DFT results

[r2SCAN+rVV10] amorphous Mg36Al33Si31 oxide (remark: a learned potential made the glass): site-averaged Al Born charge = 2.68 e, site-averaged Mg Born charge = 2.05 e, site-averaged O Born charge = -1.75 e, site-averaged Si Born charge = 3.05 e
[r2SCAN+rVV10] amorphous Sn45Zn28Ga19In8 oxide (remark: a learned potential made the glass): site-averaged Ga Born charge = 3.02 e, site-averaged In Born charge = 3.32 e, site-averaged O Born charge = -2.06 e, site-averaged Sn Born charge = 4.01 e, site-averaged Zn Born charge = 2.20 e
[r2SCAN+rVV10] 61TiO₂-31HfO₂-8PbO glass (mol%) (remark: a learned potential made the glass): site-averaged Hf Born charge = 5.34 e, site-averaged O Born charge = -2.61 e, site-averaged Pb Born charge = 3.39 e, site-averaged Ti Born charge = 5.05 e
[r2SCAN+rVV10] N₄₃Si₃₁H₂₆ glass (mass density 2.112 g cm⁻³) (remark: a learned potential made the glass): site-averaged H Born charge = 0.09 e, site-averaged N Born charge = -2.11 e, site-averaged Si Born charge = 2.82 e
[r2SCAN+rVV10] H₃₁B₂₇C₂₃N₁₉ glass (mass density 2.721 g cm⁻³) (remark: a learned potential made the glass; the glass is under strong stress): site-averaged B Born charge = 1.64 e, site-averaged C Born charge = -0.50 e, site-averaged H Born charge = 0.05 e, site-averaged N Born charge = -1.90 e
[r2SCAN+rVV10] 80.2SiO₂-19.8Al₂O₃ glass (mol%) (remark: a learned potential made the glass): site-averaged Al Born charge = 2.61 e, site-averaged O Born charge = -1.62 e, site-averaged Si Born charge = 3.16 e
[r2SCAN+rVV10] 62.2HfO₂-22Al₂O₃-15.9ZrO₂ glass (mol%) (remark: a learned potential made the glass): site-averaged Al Born charge = 2.99 e, site-averaged Hf Born charge = 4.85 e, site-averaged O Born charge = -2.29 e, site-averaged Zr Born charge = 4.87 e
[r2SCAN+rVV10] amorphous Si93Ca7 oxynitride with 51% N (remark: a learned potential made the glass): site-averaged Ca Born charge = 2.44 e, site-averaged N Born charge = -2.18 e, site-averaged O Born charge = -1.85 e, site-averaged Si Born charge = 3.16 e
[r2SCAN+rVV10] Ga₃₀Ge₂₅Se₃₃Te₁₂ glass (remark: a learned potential made the glass): site-averaged Ga Born charge = 2.27 e, site-averaged Ge Born charge = 0.93 e, site-averaged Se Born charge = -2.13 e, site-averaged Te Born charge = -1.72 e
[r2SCAN+rVV10] amorphous Si15Se85 (remark: a learned potential made the glass): site-averaged Se Born charge = -0.40 e, site-averaged Si Born charge = 2.28 e
[r2SCAN+rVV10] 60.7SiO₂-19B₂O₃-20.2GeO₂ glass (mol%) (remark: a learned potential made the glass; the cells have voids): site-averaged B Born charge = 2.17 e, site-averaged Ge Born charge = 3.17 e, site-averaged O Born charge = -1.57 e, site-averaged Si Born charge = 3.23 e
[r2SCAN+rVV10] 70.7TiO₂-20.7PbO-8.7Nb₂O₅ glass (mol%) (remark: a learned potential made the glass): site-averaged Nb Born charge = 6.04 e, site-averaged O Born charge = -2.66 e, site-averaged Pb Born charge = 3.46 e, site-averaged Ti Born charge = 5.22 e
[r2SCAN+rVV10] Hf₀.₅₁La₀.₂₉Sc₀.₂O₀.₇₀₂N₀.₇₀₂ glass (remark: a learned potential made the glass): site-averaged Hf Born charge = 4.46 e, site-averaged La Born charge = 4.25 e, site-averaged N Born charge = -3.32 e, site-averaged O Born charge = -2.74 e, site-averaged Sc Born charge = 3.64 e
[r2SCAN+rVV10] amorphous Nb51Ta17Ti12Te20 oxide (remark: a learned potential made the glass): site-averaged Nb Born charge = 6.33 e, site-averaged O Born charge = -2.50 e, site-averaged Ta Born charge = 6.46 e, site-averaged Te Born charge = 4.55 e, site-averaged Ti Born charge = 5.00 e
[r2SCAN+rVV10] amorphous Ge49S51 (remark: a learned potential made the glass): site-averaged Ge Born charge = 2.22 e, site-averaged S Born charge = -2.14 e
[r2SCAN+rVV10] amorphous Sb19Ge12Te38Se31 (remark: a learned potential made the glass): site-averaged Ge Born charge = 2.45 e, site-averaged Sb Born charge = 3.25 e, site-averaged Se Born charge = -1.89 e, site-averaged Te Born charge = -0.86 e
[r2SCAN+rVV10] 57TiO₂-43TeO₂ glass (mol%) (remark: a learned potential made the glass): site-averaged O Born charge = -2.47 e, site-averaged Te Born charge = 4.55 e, site-averaged Ti Born charge = 5.24 e
[r2SCAN+rVV10] 48.1Al₂O₃-28.1TiO₂-23.7HfO₂ glass (mol%) (remark: a learned potential made the glass): site-averaged Al Born charge = 2.96 e, site-averaged Hf Born charge = 4.76 e, site-averaged O Born charge = -2.11 e, site-averaged Ti Born charge = 4.35 e
[r2SCAN+rVV10] Si₀.₆₈Ca₀.₃₂O₀.₆₀₉N₀.₇₁₄ glass (remark: a learned potential made the glass): site-averaged Ca Born charge = 2.40 e, site-averaged N Born charge = -2.33 e, site-averaged O Born charge = -1.97 e, site-averaged Si Born charge = 3.08 e
[r2SCAN+rVV10] Al₀.₅₃Si₀.₃₉B₀.₀₈O₀.₉₅₆N₀.₄₉₃ glass (remark: a learned potential made the glass): site-averaged Al Born charge = 2.76 e, site-averaged B Born charge = 2.04 e, site-averaged N Born charge = -2.16 e, site-averaged O Born charge = -1.88 e, site-averaged Si Born charge = 3.17 e
[r2SCAN+rVV10] 46.2TiO₂-20Nb₂O₅-18.5Ta₂O₅-15.4Bi₂O₃ glass (mol%) (remark: a learned potential made the glass): site-averaged Bi Born charge = 4.58 e, site-averaged Nb Born charge = 6.04 e, site-averaged O Born charge = -2.59 e, site-averaged Ta Born charge = 6.38 e, site-averaged Ti Born charge = 5.17 e
[r2SCAN+rVV10] 46.1SnO₂-21.2In₂O₃-32.7SiO₂ glass (mol%) (remark: a learned potential made the glass): site-averaged In Born charge = 3.33 e, site-averaged O Born charge = -1.95 e, site-averaged Si Born charge = 3.36 e, site-averaged Sn Born charge = 3.98 e
[r2SCAN+rVV10] 71.6HfO₂-17.9ZrO₂-5.3Al₂O₃-5.3SiO₂ glass (mol%) (remark: a learned potential made the glass): site-averaged Al Born charge = 3.11 e, site-averaged Hf Born charge = 4.97 e, site-averaged O Born charge = -2.43 e, site-averaged Si Born charge = 3.54 e, site-averaged Zr Born charge = 5.11 e
[r2SCAN+rVV10] Sb₃₆As₂₈Se₃₆ glass (remark: a learned potential made the glass): site-averaged As Born charge = -0.11 e, site-averaged Sb Born charge = 2.30 e, site-averaged Se Born charge = -2.24 e
[r2SCAN+rVV10] 79Al₂O₃-11.4Lu₂O₃-9.5SiO₂ glass (mol%) (remark: a learned potential made the glass): site-averaged Al Born charge = 2.75 e, site-averaged Lu Born charge = 3.48 e, site-averaged O Born charge = -1.87 e, site-averaged Si Born charge = 3.16 e
[r2SCAN+rVV10] amorphous Zn50Ge28W17Al5 oxide (remark: a learned potential made the glass): site-averaged Al Born charge = 3.05 e, site-averaged Ge Born charge = 3.42 e, site-averaged O Born charge = -1.85 e, site-averaged W Born charge = 4.82 e, site-averaged Zn Born charge = 2.23 e
[r2SCAN+rVV10] 36.2Al₂O₃-29SiO₂-26.1HfO₂-8.7La₂O₃ glass (mol%) (remark: a learned potential made the glass): site-averaged Al Born charge = 2.84 e, site-averaged Hf Born charge = 4.60 e, site-averaged La Born charge = 4.04 e, site-averaged O Born charge = -2.01 e, site-averaged Si Born charge = 3.30 e
[r2SCAN+rVV10] amorphous Ta61Nb17Bi11Ge11 oxide (remark: a learned potential made the glass): site-averaged Bi Born charge = 4.41 e, site-averaged Ge Born charge = 4.08 e, site-averaged Nb Born charge = 6.02 e, site-averaged O Born charge = -2.50 e, site-averaged Ta Born charge = 6.31 e
[r2SCAN+rVV10] amorphous Sn75Ga16In9 oxide (remark: a learned potential made the glass): site-averaged Ga Born charge = 3.09 e, site-averaged In Born charge = 3.38 e, site-averaged O Born charge = -2.05 e, site-averaged Sn Born charge = 4.06 e
[r2SCAN+rVV10] 26.4In₂O₃-50SnO₂-12.5Al₂O₃-11.1HfO₂ glass (mol%) (remark: a learned potential made the glass): site-averaged Al Born charge = 2.93 e, site-averaged Hf Born charge = 4.91 e, site-averaged In Born charge = 3.35 e, site-averaged O Born charge = -2.13 e, site-averaged Sn Born charge = 4.09 e
[r2SCAN+rVV10] 89ZrO₂-11HfO₂ glass (mol%) (remark: a learned potential made the glass): site-averaged Hf Born charge = 5.12 e, site-averaged O Born charge = -2.60 e, site-averaged Zr Born charge = 5.20 e
[r2SCAN+rVV10] Ge₃₀Se₇₀ glass (remark: a learned potential made the glass): site-averaged Ge Born charge = 2.36 e, site-averaged Se Born charge = -1.01 e